* TaNb3Ni4Pt4 [Pmm2]: MS-PBEl (remark: doubtful: it includes the strain energy of another functional's geometry) mixing energy relative to NbNiPt and TaNiPt in the Pmmn structure 0.217 meV atom⁻¹